formula & space group & case & method & remark & electron mobility at 300 K (along the stress) [cm²/(V s)] & measured \\
\hline
ordered AlP0.5Sb0.5 & P-4m2 & -1% uniaxial strain parallel to [100] & PBEsol on HSE06 bands with spin–orbit coupling & - & 536.6 & - \\
BN & F-43m & +1.2% uniaxial strain along [001] & PBEsol on HSE06 bands with spin–orbit coupling & doubtful & 1386 & unstrained BN (cubic, F-43m): electron mobility 200 cm²/(V s) (300 K) \\